{"compound": "CrXeF₆", "space_group": "P2₁/c", "method": "a test of r2SCAN+rVV10's magnetic order (no splitting calculated)", "average altermagnetic spin splitting (HSE06) [eV]": 0.000}
{"compound": "grattarolaite (Fe₃O₃(PO₄))", "method": "a test of r2SCAN+U's magnetic order (no splitting calculated)", "average altermagnetic spin splitting (HSE06) [eV]": 0.000}
{"compound": "Ni₂PtO₄", "space_group": "Cmmm", "method": "HSE", "average altermagnetic spin splitting (HSE06) [eV]": 0.098}
{"compound": "CuSiO₃", "space_group": "Pmma", "method": "a test of r2SCAN's magnetic order (no splitting calculated)", "average altermagnetic spin splitting (HSE06) [eV]": 0.000}
{"compound": "GaRuO4", "space_group": "I41md", "method": "HSE", "average altermagnetic spin splitting (HSE06) [eV]": 0.121}
{"compound": "CuMgO₂", "space_group": "I4₁/amd", "method": "HSE", "average altermagnetic spin splitting (HSE06) [eV]": 0.060}
{"compound": "CuGeO₃", "space_group": "Pnma", "method": "a study of an altermagnet's splitting in HSE06 (with r2SCAN+U's k-mesh correction)", "remark": "from a coarse k-mesh", "average altermagnetic spin splitting (HSE06) [eV]": 0.013}
{"compound": "CuO", "space_group": "C2/c", "method": "HSE", "average altermagnetic spin splitting (HSE06) [eV]": 0.081}
{"compound": "V₃O₅", "space_group": "C2/c", "method": "a test of r2SCAN+U's magnetic order (no splitting calculated)", "remark": "not an altermagnet", "average altermagnetic spin splitting (HSE06) [eV]": 0.000}
{"compound": "Er₆CoBr₁₀", "space_group": "P1̄", "method": "a test of r2SCAN+rVV10's magnetic order (no splitting calculated)", "remark": "not an altermagnet", "average altermagnetic spin splitting (HSE06) [eV]": 0.000}
{"compound": "AlV2O4", "space_group": "C2/m", "method": "a test of r2SCAN+U's magnetic order (no splitting calculated)", "remark": "not an altermagnet", "average altermagnetic spin splitting (HSE06) [eV]": 0.000}
{"compound": "Cr₃O₄", "space_group": "I4₁/amd", "method": "a study of an altermagnet's splitting in HSE06 (with r2SCAN+U's k-mesh correction)", "remark": "from a coarse k-mesh", "average altermagnetic spin splitting (HSE06) [eV]": 0.031}